Calculated properties

With r2SCAN+rVV10, we obtain for a Se atom (bonded to 2 H, and to Al of the surface) of intact adsorbed H2Se on clean α-Al2O3(0001) surface (coverage = 0.73/nm2) (remark: at best metastable, as a reacted form is lower) a minimum Se–H bond length of 1.47 Å, a largest bonded Se–H distance of 1.50 Å, an adsorbate–surface Se–Al bond length of 2.56 Å and a z coordinate relative to the highest non-hydrogen atom of the slab without adsorbate of 2.6 Å.